HSE06 hybrid DFT predicts that Zn substituting for Nb in WC-type NbN in P-6m2 (12.5% Zn) has a density of states N(E) averaged over approximately E_F ± 0.4 eV of 0.290 states/eV per atom.
SCAN predicts that neutral antisite Al on the Nb sublattice (AlNb) in MgNbRuAl in #216 (32-atom cell) (remark: doubtful: the moment doesn't fit the electron count, so bands are partly filled on this k-mesh) has a total spin moment m_s of the cell of 0.655 μB and a maximum spin magnetic moment on a single atom of 0.055 μB.
r2SCAN meta-GGA predicts that the (110) surface of MgZrRhIn in F-43m (4.6 Å film) has an E_surf of 1.37 J m-2.
GGA-PBEsol predicts that Ta3NbNi16Al4 in #215 has an average volume per atom of 12.0 A^3/atom.
r2SCAN meta-GGA predicts that a (10-10)-oriented film of MgSc3In2 (about 9 Å thick ({211} on the underlying cubic axes)) has a density of states N(E) averaged over approximately E_F ± 0.2 eV of 0.946 states/eV per atom.
M08-SO predicts that BaSc2ZrO6 in #31 has a theoretical widest gap in the density of states around E_F of 8.555 eV and a theoretical energy gap between occupied and unoccupied states of 8.555 eV.
GGA-PBEsol predicts that a P-on-B substitution (PB) in Sc2Rh5AlB2 in #127 (1 in 8) has a ΔE_sub of -0.25 eV.
DFT-LDA gives ZrTi3C2S2 (11-20) in #156 (8.1 Å film) a density of states N(E) averaged over approximately E_F ± 0.2 eV of 0.501 states/eV per atom.
GGA-PBEsol gives Be2Cd3SSe4 in #44 a formation energy per atom of -0.62 eV per atom.
GGA-PBEsol gives Hf substituting for Nb (site 1 of 4) in Ta2Nb7 in C2/m (1 in 28) a ΔE_sub of 0.23 eV.
HSE06 hybrid DFT predicts that a neutral Ge vacancy defect (VGe) in Y6Ge2SbSe3 in #2 (36-atom cell, from the pure elements) (remark: doubtful: it includes the strain energy of another functional's geometry) has an E_form of 2.95 eV.
HSE06 hybrid DFT gives the (10-10) surface of InTeS2 in R-3m (4.4 Å film) a theoretical band gap of 0.00 eV.